First-principles data

| Crystal | Symmetry | Case | Theory | Remark | Result |
|---|---|---|---|---|---|
| Ag2CsRbTe4Zr | P2 | - | RS-DDH | - | theoretical widest gap near the Fermi level 2.470 eV; theoretical gap between filled and empty levels 2.470 eV |
| MnSb4Se7 | C2/m | point defect V_Se^0 (next to 1 Mn and 3 Sb), 36-atom supercell | DFT-HSE06 | not the ground state | theoretical widest gap near the Fermi level 1.056 eV; theoretical gap between filled and empty levels 1.056 eV; net spin moment of the cell 15 μB; largest spin moment on one atom 4.516 μB |
| Br2Zn | - | freestanding sheet | r2SCAN+D3(BJ)-ATM | - | theoretical widest gap near the Fermi level 4.133 eV; theoretical gap between filled and empty levels 4.133 eV |
| AsB6P2Sb3 | P3m1 | - | HISS | - | theoretical widest gap near the Fermi level 1.232 eV; theoretical gap between filled and empty levels 1.232 eV |